Computed values

We ran N12 on orthorhombic intermetallic Ba2IrPdIn4 [Amm2] (remark: doubtful: it includes the strain energy of another functional's geometry) and found that its energy of formation is -0.42 eV per atom.